Computed values

Crystal & Space group & System & Theory & Remark & V/N [Å3/atom] \\
\hline
WGeO₄ & Pnna & -2% (001) biaxial strain & PET-MAD-S 1.6 (machine-learned potential) & - & 12.7 \\
TaMn₂Ga & P4/mmm & +1.2% (001) biaxial strain & PET-OMat-S (machine-learned potential) & - & 13.7 \\
AuPd₅Sn₆ & P-3m1 & - & PET-OMat-S (machine-learned potential) & - & 21.2 \\
Ba4PbSeI2 & P2/m & - & DFT-PBEsol & - & 41.5 \\
ordered In₀.₅Ga₀.₂₅Al₀.₂₅Sb₀.₅As₀.₅ & Cm & under uniaxial strain of -0.8% in the [001] direction & PET-OMat-S+D3(BJ) (machine-learned potential) & - & 28.5 \\
Fe3Pd3Mn2 & Pmmm & -1.6% biaxial strain in the (001) plane & DFT-PBEsol & not the ground state & 13.1 \\
Ti₃Si₃CN₅ & P3m1 & - & DFT-r2SCAN & - & 10.2 \\
LaMnSiN & P4/nmm & spins ferromagnetic & DFT-PBEsol & - & 15.2 \\
ZrS₂ (zirconium disulphide) & R-3m & - & vdW-DF-C09 & - & 22.0 \\
Mo4CrSi3 & I4/mcm & +0.5% biaxial strain in the (100) plane & DFT-PBEsol & - & 13.6 \\
MgMnCu₂N & P4/mmm & - & DFT-r2SCAN & - & 12.5 \\
Fe₇InAl₄ & P-3m1 & - & DFT-PBEsol & - & 12.5 \\
Sr3ZnSb2O9 & P-3m1 & - & DFT-HSE06 & - & 12.9 \\
Zn₂InP₂ & I4/mmm & - & HSEsol+SOC & - & 19.0 \\
CuPt-ordered In₀.₅Ga₀.₅Sb & R3m & - & DFT (LDA) & - & 30.8 \\
ZnY₂SnN₄ & I-42m & - & MS0 & - & 15.9 \\